Simulation summary

N₂(ads) on clean Mo(110), molecularly adsorbed at 0.89 per nm² by r²SCAN+rVV10 => shortest bond from adsorbate N to surface Mo 2.06 Å, largest change in d(N–N) from the free to the adsorbed molecule 0.220 Å